BaLiBi (P6₃/mmc), +5.4% shear deformation between [0001] and [11̄00]
functional: GLLB-SC
remark: doubtful
electron effective mass: 0.35 m_e